formula	case	theory	θ_F-C-I [degrees]
gaseous CFCl2I	name: dichlorofluoroiodomethane	ωB97X-D3(BJ)	108